Compound, Symmetry, System, Method, Result
CoNi3Pd2, "P3m1, trigonal", in the CoNi3Cu2 lattice, N12, average DOS within approximately ±0.2 eV of the Fermi level 1.265 states/eV per atom; near-E_F spin polarization -54.99 %; largest on-site spin moment 1.566 μB
Y5NiS4, "I4/m, tetragonal", -, LDA, average DOS within approximately ±0.2 eV of the Fermi level 0.593 states/eV per atom